Computed values

We ran DFT (PBEsol) on AgCu2Sn (Amm2, no. 38) (+0.75% biaxial strain in the (100) plane) and found that its longest Cu bond length in the first coordination shell is 3.091 Å. When Mg2LaNbO6 (C2/m, no. 12) is calculated with MACE-MPA-0 (machine-learned potential), the average volume per atom is 14 Å³ per atom. When MoNbN (P3m1, no. 156) is calculated with r2SCAN meta-GGA (remark: doubtful: it includes the strain energy of another functional's geometry), the formation energy per atom is -0.5 eV atom⁻¹. We ran MACE-MPA-0 (machine-learned potential) on Li4MoCo3P4 (Amm2) (remark: without LO-TO splitting) and found that its maximum zone-center phonon frequency (no LO-TO splitting) is 405 cm^-1.